DFT results

InGaZnO4 quenched into the amorphous state at 3 K ps⁻¹, O atom (bonded to 2 In, 1 Ga and 1 Zn; 3.30 Å from the defect) at an O vacancy (charge 0; the missing O was bonded to 1 In, 1 Ga and 1 Zn; nearest metals In at 1.7 Å, Zn at 2.0 Å, Ga at 2.1 Å, Zn at 2.8 Å and Ga at 3.1 Å); HSE06 on r2SCAN geometries (remark: such values missed their lab check; a learned potential made the glass; it may ionize in a larger cell); quadrupole coupling C_Q of ¹⁷O: -3.34 MHz